Simulation summary

ScPtP (P-62m) by DFT-r2SCAN -> average Bader volume of Sc 10.1 Å^3, average Bader volume of Pt 20.3 Å^3, average Bader volume of P 17.3 Å^3